Simulation summary

formula & case & method & remark & result \\
\hline
a-Si3N4 [4.3 NH2 + 4.3 NH per nm²] in comparison with a-SiO2 [4.1 OH per nm²] & initial uptake of Hf(NO3)4 with no inhibitor, P_prec = 10 Pa & transition-state theory on ωB97M-V//r²SCAN+rVV10 (no better than guessing on published processes) & r2SCAN+rVV10 missed its lab check on sticking probabilities; first steps on ideal surfaces, not a film's selectivity; one patch of a glass that a learned potential made; the slab has a lower form; this approach missed its lab check on selectivity; uptake on Si3N4 may be too high & log10 of the uptake rate ratio of Si3N4 to SiO2 at 250 °C 1.4; log10 of the uptake rate ratio of Si3N4 to SiO2 at 350 °C 1.1 \\
a-InGaZnO4 (cooling rate 270 K/ps) & O atom (bonded to 2 Ga and 1 Zn; 2.75 Å from the defect) at an O vacancy holding two H (charge 0; as two H on metals; the missing O was bonded to 2 In and 2 Ga; nearest metals Ga at 1.8 Å, In at 2.1 Å, Ga at 2.4 Å, In at 2.5 Å and In at 3.6 Å) & HSE06 on r²SCAN geometries & such values missed their lab check; a learned potential made the glass & electric quadrupole coupling constant C_Q of the O-17 nucleus -4.44 MHz \\
amorphous Si3N4 with 4.3 NH2 and 4.3 NH per nm² & tetraisopropoxohafnium adsorbed on a full inhibitor layer of acetic acid (bound by AcOH + NH2* → C2H3O2* + NH3; 4.3 per nm²), less one molecule per cell,, 1.16 nm² cell & HSE06-D3(BJ)//r²SCAN+rVV10 & not checked against measurements; crowded by its periodic images; one patch of a glass that a learned potential made; the slab has a lower form & molecular adsorption energy (negative if bound) -1.29 eV \\
stepped Ru(10-15) with one top-plane Ru atom replaced by Mo & - & rev-vdW-DF2 & this method missed its lab check on pure metals & substitution energy of Mo for Ru relative to bulk Mo and bulk Ru -0.24 eV; energy of the impurity at this site relative to the same kind of site 3.9 Å deep (negative means more stable here) 0.12 eV \\